Simulation summary

When Pd2NiAgO6 (C2/m) is calculated with r2SCAN, the compression modulus is 80 GPa.
We ran r²SCAN+rVV10 on perovskite ScHoO3 and found that its shear modulus G is 92 GPa and its elastic modulus is 237 GPa.